Calculated properties

* Al0.75Sc0.25N with 18.8% cation-site Zr doping compensated by 6.25% cation-site vacancies in the layered-hexagonal (h-BN-type) phase, layers held planar, stress-free, one quasi-random Al24Sc12Zr9N48 cell: HSE06 on r²SCAN+rVV10 geometries (remark: not checked against measurements) highest filled level relative to the wurtzite phase's (aligned at the anions) 0.37 eV, lowest empty level relative to the wurtzite phase's (aligned at the anions) -0.18 eV
* B3-type AlN with cation-site occupancies of 25% Mg and 25% Hf, stress-free, one quasi-random Al24Mg12Hf12N48 cell: HSE06 on r²SCAN+rVV10 geometries (remark: not checked against measurements) highest filled level relative to the wurtzite phase's (aligned at the anions) -0.23 eV, lowest empty level relative to the wurtzite phase's (aligned at the anions) -0.82 eV
* B3-type Ga0.75Sc0.25N with Gd at 12.5% cation-site occupancy, stress-free, one quasi-random Ga30Sc12Gd6N48 cell: HSE06 on r²SCAN+rVV10 geometries (remark: not checked against measurements; 4f levels left out) highest filled level relative to the wurtzite phase's (aligned at the anions) -0.05 eV, lowest empty level relative to the wurtzite phase's (aligned at the anions) -0.17 eV
* B1-phase ZnO with Mg occupying 16.7% of cation sites, stress-free, one quasi-random Zn40Mg8O48 cell: HSE06 on r²SCAN+rVV10 geometries (remark: not checked against measurements) highest filled level relative to the wurtzite phase's (aligned at the anions) 0.20 eV, lowest empty level relative to the wurtzite phase's (aligned at the anions) 0.41 eV
* Lu-doped layered hexagonal Al0.83Sc0.17N (4.17% of cation sites, layers held flat), stress-free, one quasi-random Al38Sc8Lu2N48 cell: HSE06 on r²SCAN+rVV10 geometries (remark: not checked against measurements) highest filled level relative to the wurtzite phase's (aligned at the anions) 1.40 eV, lowest empty level relative to the wurtzite phase's (aligned at the anions) -0.31 eV
* B3-type AlN with B at 16.7% cation-site occupancy, stress-free, one quasi-random Al40B8N48 cell: HSE06 on r²SCAN+rVV10 geometries (remark: not checked against measurements) highest filled level relative to the wurtzite phase's (aligned at the anions) -0.80 eV, lowest empty level relative to the wurtzite phase's (aligned at the anions) -1.05 eV
* B1-phase AlN with Lu occupying 25% of cation sites, stress-free, one quasi-random Al36Lu12N48 cell: HSE06 on r²SCAN+rVV10 geometries (remark: not checked against measurements) highest filled level relative to the wurtzite phase's (aligned at the anions) 1.02 eV, lowest empty level relative to the wurtzite phase's (aligned at the anions) -0.44 eV
* layered hexagonal GaN (constrained planar) with 41.7% of the cations replaced by Sc in complete columns along the c axis, stress-free, Ga28Sc20N48 cell: HSE06 on r²SCAN+rVV10 geometries (remark: not checked against measurements) highest filled level relative to the wurtzite phase's (aligned at the anions) 0.95 eV, lowest empty level relative to the wurtzite phase's (aligned at the anions) -0.23 eV
* rock salt ZnO with Be on 25% of the cation sites, stress-free, one quasi-random Zn36Be12O48 cell: HSE06 on r²SCAN+rVV10 geometries (remark: not checked against measurements) highest filled level relative to the wurtzite phase's (aligned at the anions) 0.20 eV, lowest empty level relative to the wurtzite phase's (aligned at the anions) 0.02 eV
* B1-phase AlN with Er occupying 16.7% of cation sites, stress-free, one quasi-random Al40Er8N48 cell: HSE06 on r²SCAN+rVV10 geometries (remark: not checked against measurements; 4f levels left out) highest filled level relative to the wurtzite phase's (aligned at the anions) 1.07 eV, lowest empty level relative to the wurtzite phase's (aligned at the anions) -0.42 eV
* germanium-doped rocksalt Al0.75Sc0.25N, dopant site fraction 6.25%, compensating cation-vacancy site fraction 2.08%, stress-free, one quasi-random Al32Sc12Ge3N48 cell: HSE06 on r²SCAN+rVV10 geometries (remark: not checked against measurements) highest filled level relative to the wurtzite phase's (aligned at the anions) 0.16 eV, lowest empty level relative to the wurtzite phase's (aligned at the anions) -0.70 eV
* B3-type AlN with La at 16.7% cation-site occupancy, stress-free, one quasi-random Al40La8N48 cell: HSE06 on r²SCAN+rVV10 geometries (remark: not checked against measurements) highest filled level relative to the wurtzite phase's (aligned at the anions) -0.49 eV, lowest empty level relative to the wurtzite phase's (aligned at the anions) 0.35 eV
* B3-type ZnO with Be at 41.7% cation-site occupancy, stress-free, one quasi-random Zn28Be20O48 cell: HSE06 on r²SCAN+rVV10 geometries (remark: not checked against measurements) highest filled level relative to the wurtzite phase's (aligned at the anions) -0.03 eV, lowest empty level relative to the wurtzite phase's (aligned at the anions) -0.12 eV
* B-doped layered hexagonal GaN (6.25% of cation sites, layers held flat), stress-free, one quasi-random Ga45B3N48 cell: HSE06 on r²SCAN+rVV10 geometries (remark: not checked against measurements) highest filled level relative to the wurtzite phase's (aligned at the anions) 0.19 eV, lowest empty level relative to the wurtzite phase's (aligned at the anions) -0.16 eV
* rock salt AlN with Sc on 4.17% of the cation sites, stress-free, one quasi-random Al46Sc2N48 cell: HSE06 on r²SCAN+rVV10 geometries (remark: not checked against measurements) highest filled level relative to the wurtzite phase's (aligned at the anions) 0.95 eV, lowest empty level relative to the wurtzite phase's (aligned at the anions) 0.35 eV
* B3-type AlN with Sc at 27.1% cation-site occupancy, stress-free, one quasi-random Al35Sc13N48 cell: HSE06 on r²SCAN+rVV10 geometries (remark: not checked against measurements) highest filled level relative to the wurtzite phase's (aligned at the anions) -0.17 eV, lowest empty level relative to the wurtzite phase's (aligned at the anions) -0.81 eV
* O-doped layered hexagonal Ga0.75Sc0.25N, held flat, with O on 6.25% of anion sites and 2.08% of cation sites vacant for compensation, stress-free, one quasi-random Ga35Sc12N45O3 cell: HSE06 on r²SCAN+rVV10 geometries (remark: not checked against measurements) highest filled level relative to the wurtzite phase's (aligned at the anions) 0.09 eV, lowest empty level relative to the wurtzite phase's (aligned at the anions) -0.06 eV
* rock salt GaN with Y on 4.17% of the cation sites, stress-free, one quasi-random Ga46Y2N48 cell: HSE06 on r²SCAN+rVV10 geometries (remark: not checked against measurements) highest filled level relative to the wurtzite phase's (aligned at the anions) 0.27 eV, lowest empty level relative to the wurtzite phase's (aligned at the anions) -1.21 eV
* B3-type GaN with B at 16.7% cation-site occupancy, stress-free, one quasi-random Ga40B8N48 cell: HSE06 on r²SCAN+rVV10 geometries (remark: not checked against measurements) highest filled level relative to the wurtzite phase's (aligned at the anions) -0.18 eV, lowest empty level relative to the wurtzite phase's (aligned at the anions) -0.14 eV
* B3-type AlN with cation-site occupancies of 4.17% Li and 4.17% V, stress-free, one quasi-random Al44Li2V2N48 cell: HSE06 on r²SCAN+rVV10 geometries (remark: not checked against measurements) highest filled level relative to the wurtzite phase's (aligned at the anions) 1.32 eV, lowest empty level relative to the wurtzite phase's (aligned at the anions) -0.32 eV
* layered hexagonal ZnO alloyed with Li and Ga (8.33% and 8.33% of the cation sublattice, respectively), flat layers imposed, stress-free, one quasi-random Zn40Li4Ga4O48 cell: HSE06 on r²SCAN+rVV10 geometries (remark: not checked against measurements) highest filled level relative to the wurtzite phase's (aligned at the anions) -0.03 eV, lowest empty level relative to the wurtzite phase's (aligned at the anions) 0.10 eV
* rock-salt AlN co-doped with 16.7 at.% Mg and 16.7 at.% Zr (cation basis), stress-free, one quasi-random Al32Mg8Zr8N48 cell: HSE06 on r²SCAN+rVV10 geometries (remark: not checked against measurements) highest filled level relative to the wurtzite phase's (aligned at the anions) 0.14 eV, lowest empty level relative to the wurtzite phase's (aligned at the anions) -0.37 eV
* rock-salt Al0.67Sc0.33N co-doped with 8.33 at.% Mg and 8.33 at.% Ti (cation basis), stress-free, one quasi-random Al24Sc16Ti4Mg4N48 cell: HSE06 on r²SCAN+rVV10 geometries (remark: not checked against measurements) highest filled level relative to the wurtzite phase's (aligned at the anions) 0.72 eV, lowest empty level relative to the wurtzite phase's (aligned at the anions) -0.70 eV
* B3-type GaN with cation-site occupancies of 25% Ca and 25% Si, stress-free, one quasi-random Ga24Ca12Si12N48 cell: HSE06 on r²SCAN+rVV10 geometries (remark: not checked against measurements) highest filled level relative to the wurtzite phase's (aligned at the anions) 0.29 eV, lowest empty level relative to the wurtzite phase's (aligned at the anions) -0.09 eV